Calculated properties

Within PET-OMAD-S (machine-learned potential), hexagonal ReB2 (P63/mmc) is found to have a heat of formation of -0.46 eV per atom.
When InP (F-43m) is measured, the Debye temperature is 321 K. When InP (zincblende, F-43m) is measured, the transverse speed of sound is 3.1 km/s (300 K). Within GFN1-xTB (tight binding), WZ indium monophosphide is found to have a S-wave velocity of the polycrystalline material of 2.382 km/s and a Debye temperature Θ_D from the average sound velocity of 266.1 K.
Within DFT (PBE), trigonal AuBi3Cu2 (P-3m1) is found to have a volume per atom of 24.0 Å^3/atom.
As measured, unstrained SiC (33R, R3m) has a band gap of 3.0 eV. Within GFN1-xTB (tight binding), 33R-carborundum (R3m) (-1.5% [11-20] uniaxial strain) is found to have a computed band gap of 2.19 eV.
YScFe4 (F-43m) (-1.5% biaxial strain in the (001) plane) was studied in DFT (r2SCAN), where its DOS near E_F (about ±0.2 eV) equals 0.741 states/eV per atom, its spin polarisation of the electronic states near the Fermi level equals -15.21 % and its maximum atom-resolved spin moment equals 2.311 Bohr magnetons.
Within MACE-MPA-0 (machine-learned potential), orthorhombic FeNi6Pt (Pmm2) (-0.5% (001) biaxial strain) is found to have a volume per atom of 11.6 Å^3/atom.
monoclinic Ge2N4Si (Pm) (+3% (001) biaxial strain) was studied in HSE06@PBE, where its computed minimum direct band gap equals 4.003 eV.
Within DFT (PBEsol), monoclinic NbNi6V (C2/m) is found to have an a of 8.072 Å, a lattice parameter b of 3.536 Å, a cell parameter along the c axis of 7.066 Å, a density ρ of 9.079 g/cm^3, a nearest-neighbor distance averaged over all atoms of 2.473 Å and a β angle of the conventional unit cell of 115.9 degrees.
Within MACE-MPA-0 (machine-learned potential), tetragonal AlCu2Ir (P4/mmm) is found to have a min. optical phonon freq. at Γ (imag. as negative) of 143.9 cm-1.
Within GFN1-xTB (tight binding), In8P5As3 (Pm) is found to have a polycrystalline shear modulus in the Voigt-Reuss-Hill approximation of 21.24 GPa and a modulus of elasticity (Hill average) of 57.21 GPa.
monoclinic Co3O8PV (C2/m) was studied in PBE+U, where its maximum atom-resolved spin moment equals 2.740 Bohr magnetons.
Within DFT (PBEsol), rhombohedral ordered AlP0.5As0.5 (R3m) (remark: without LO-TO splitting) is found to have a highest phonon wavenumber at q = 0 (without LO–TO splitting) of 416 cm-1.
Hf2PtS2Se4 (P3m1) was studied in optB88-vdW, where its computed minimum direct band gap equals 1.068 eV.
monoclinic B3Pt4 (C2/c) was studied in PET-OMat-S (machine-learned potential) (remark: without LO-TO splitting), where its highest phonon wavenumber at q = 0 (without LO–TO splitting) equals 668 cm-1.
rhombohedral ordered Mg0.5Hg0.5Se (R3m) was studied in MACE-MPA-0 (machine-learned potential), where its volume per atom equals 29.0 Å^3/atom.
beta-trisilicon tetranitride (P6_3/m) (-1.5% [0001] uniaxial strain) was studied in DFT (PBEsol), where its orientationally averaged effective hole mass (harmonic average) equals 1.051 mₑ, its E_strained − E_unstrained equals 3.786 meV per atom and its uniaxial stress σ (positive in tension) equals -7.649 GPa.
FeO (Fm-3m) (started as R-3m) was studied in SCAN (remark: doubtful: it includes the strain energy of another functional's geometry), where its energy difference ΔE vs. the rock salt (B1) structure equals 0.03 meV per atom.
monoclinic ordered In0.5Al0.5P (Cm) was studied in DFT (PBEsol) (remark: doubtful), where its conduction-band effective mass equals 0.34 mₑ.
Within rVV10, GeSb2S2Te2 (R3m) (+2% biaxial strain in the (0001) plane) is found to have an out-of-plane strain normal to (0001) of -2.166 %.
Within DFT (PBEsol), tetragonal ordered RbCl0.5Br0.5 (P4/mmm) (+1.5% (001) biaxial strain) is found to have a volume per atom of 32.6 Å^3/atom.
Within HSE06@PBE, Cd2Sb2O7 (Fd-3m) is found to have a computed band gap of 1.85 eV.
Within SCAN, CsCl-type CsI (Pm-3m) (-3.6% biaxial strain in the (110) plane, other dimensions held) is found to have an E_strained − E_unstrained of 13.98 meV per atom and an average in-plane stress (σ_xx + σ_yy)/2 (tensile > 0) of -1.401 GPa.
Within GFN1-xTB (tight binding), anti-CdI2-type dititanium monoxide (P-3m1) (-3% (0001) biaxial strain) (remark: without LO-TO splitting) is found to have a highest phonon wavenumber at q = 0 (without LO–TO splitting) of 350 cm-1.
trigonal ordered WTiS1.5Se2.5 (P3m1) was studied in PBE+D3(BJ), where its density ρ equals 6.794 g/cm^3, its nearest-neighbor distance averaged over all atoms equals 2.476 Å, its a equals 3.303 Å, its cell parameter along the c axis equals 24.69 Å and its ⟨d_NN⟩ (Ti site, 6-fold coordination) equals 2.476 Å.